DFT-HSE06 gives H in an interstitial position complexed with antisite B on the N sublattice (H(i)–B(N)) in hexagonal BN (at the measured lattice, charge 0, spin 1/2, about Cs symmetry, nucleus: B with 1 H at 1.38 Å, 2 N at 1.43 Å and 1 B at 1.69 Å, 1.69 Å from the atom with the most spin) (remark: in a test radical the isotropic part was over 25% off the all-electron value) an isotropic component of the boron-11 hyperfine interaction of 121 MHz and a ¹¹B anisotropic hyperfine constant b (A∥ = a + 2b) of 20.2 MHz.
r2SCAN on HSE06 geometries gives a Cl-for-C substitution complexed with a B-for-Si substitution (ClC–BSi) in 4H-SiC (P63mc, hexagonal) (4H polytype, charge +1, spin 1/2, on the hexagonal site of C and the quasi-cubic site of Si, about C1 symmetry, nucleus: B with 3 C at 1.64 to 1.65 Å, part of the defect, 3.96 Å from the atom with the most spin) (remark: in a test radical the isotropic part was over 25% off the all-electron value) an isotropic component of the boron-11 hyperfine interaction of 4.57 MHz and a ¹¹B anisotropic hyperfine constant b (A∥ = a + 2b) of 1.53 MHz.